Computed values

At the DFT-r2SCAN level, KO3Ru (space group R-3) shows a ρ_calc of 4.30 g cm⁻³ and a cohesive energy per atom of 4.48 eV/atom.
At the DFT-PBE level, BaCl6Zr (space group R-3) shows a ρ_calc of 2.76 g cm⁻³, an E_hull (compound itself excluded from the hull) of 18 meV atom⁻¹ and a cohesive energy per atom of 4.22 eV/atom. When BaCl6Zr (phase not stated) is measured, the density is 3.15 g/cm³ (298 K).
At the r2SCAN+U level, Br3FeK (space group Pnma) shows a ρ_calc of 3.94 g cm⁻³ and an E_hull (compound itself excluded from the hull) of -15 meV atom⁻¹.
According to r2SCAN+D4, NbO2 (niobium dioxide) (space group P21/c) has a ρ_calc of 5.93 g cm⁻³ and an E_hull (compound itself excluded from the hull) of -44 meV atom⁻¹. As measured, NbO2 (I41/a) has a density of 5.9 g/cm³ (X-ray).
At the DFT-PBE level, BaLaTe2 (space group P63/mmc) shows a ρ_calc of 5.77 g cm⁻³, an E_hull (compound itself excluded from the hull) of 49 meV atom⁻¹, a cohesive energy per atom of 4.39 eV/atom and a total density of states (TDOS) at E_F of 0.60 per eV per atom.
At the DFT-r2SCAN level, BaMnAs (space group P4/nmm) shows a ρ_calc of 4.92 g cm⁻³, an E_hull (compound itself excluded from the hull) of 119 meV atom⁻¹, a cohesive energy per atom of 3.58 eV/atom and a total density of states (TDOS) at E_F of 0.30 per eV per atom.
At the DFT-r2SCAN level, AsNOTh2 (space group Pmmn) shows a ρ_calc of 9.61 g cm⁻³, an E_hull (compound itself excluded from the hull) of 14 meV atom⁻¹ and a cohesive energy per atom of 7.00 eV/atom.
According to r2SCAN+D4, SiBr2 (silicon dibromide) (space group P-1) has a ρ_calc of 3.21 g cm⁻³ and an E_hull (compound itself excluded from the hull) of 84 meV atom⁻¹.
At the r2SCAN+rVV10 level, BaFe2Te4 (space group I4/m) shows a ρ_calc of 5.84 g cm⁻³, an E_hull (compound itself excluded from the hull) of 36 meV atom⁻¹ and a cohesive energy per atom of 3.80 eV/atom.
According to DFT-r2SCAN, As2Ba2LiNa (space group Ibam) has a ρ_calc of 4.43 g cm⁻³, an E_hull (compound itself excluded from the hull) of 30 meV atom⁻¹ and a cohesive energy per atom of 3.18 eV/atom.
According to DFT-r2SCAN, BeCa2Rh2 (space group C2/c) has a ρ_calc of 5.21 g cm⁻³, a cohesive energy per atom of 4.20 eV/atom and a total density of states (TDOS) at E_F of 0.38 per eV per atom.
According to DFT-r2SCAN, LuCuSi (space group P-6m2) has a ρ_calc of 8.52 g cm⁻³, an E_hull (compound itself excluded from the hull) of 32 meV atom⁻¹, a cohesive energy per atom of 4.95 eV/atom and a total density of states (TDOS) at E_F of 0.43 per eV per atom.
At the r2SCAN+U level, Mn3O10V3 (space group P-1) shows a ρ_calc of 4.30 g cm⁻³.
According to r2SCAN+rVV10, Os3Sb4U3 (space group I-43d) (no spin) has a ρ_calc of 13.71 g cm⁻³, a cohesive energy per atom of 5.67 eV/atom and a total density of states (TDOS) at E_F of 0.129 per eV per atom.
According to DFT-r2SCAN, BeCN2 (space group Pc) has a ρ_calc of 2.19 g cm⁻³, an E_hull (compound itself excluded from the hull) of 5 meV atom⁻¹ and a cohesive energy per atom of 5.84 eV/atom.
At the r2SCAN+U level, Ni2O6Te (space group P312) shows a ρ_calc of 5.19 g cm⁻³ and an E_hull (compound itself excluded from the hull) of 155 meV atom⁻¹.